[LAK on r²SCAN geometries] amorphous Ga2O3, Ga atom (neighbours O at 1.86, 1.88, 1.89 and 1.92 Å; nearest metal Ga at 2.99 Å; 3.99 Å from the defect) at an O vacancy holding one H (charge 0; as H on metal; the missing O was bonded to 3 Ga; nearest metals Ga at 1.2 Å, Ga at 1.8 Å, Ga at 2.5 Å, Ga at 3.1 Å and Ga at 3.2 Å) (remark: not checked against measurements; a learned potential made the glass; the isotropic part lacks core polarization; this form is never the stable one in HSE06): isotropic ⁶⁹Ga hyperfine coupling = 37.3 MHz, principal ⁶⁹Ga hyperfine value (smallest in size) = 35.0 MHz, principal ⁶⁹Ga hyperfine value (middle in size) = 35.8 MHz, principal ⁶⁹Ga hyperfine value (largest in size) = 41.1 MHz
[LAK on r²SCAN geometries] a-InGaZnO4 (cooling rate 3 K/ps), Ga atom (neighbours O at 1.90, 1.93, 1.94, 1.98 and 1.98 Å; H at 2.11 Å; nearest metal Ga at 2.98 Å; 2.11 Å from the defect) at interstitial H (charge 0; as H on metal; nearest metals Zn at 1.7 Å, Ga at 2.1 Å, Ga at 2.6 Å, In at 2.9 Å and In at 3.3 Å) (remark: a learned potential made the glass; the structure isn't a minimum in HSE06; the isotropic part lacks core polarization; this form is never the stable one in HSE06): isotropic ⁶⁹Ga hyperfine coupling = -72.0 MHz, principal ⁶⁹Ga hyperfine value (smallest in size) = -60.6 MHz, principal ⁶⁹Ga hyperfine value (middle in size) = -77.4 MHz, principal ⁶⁹Ga hyperfine value (largest in size) = -78.0 MHz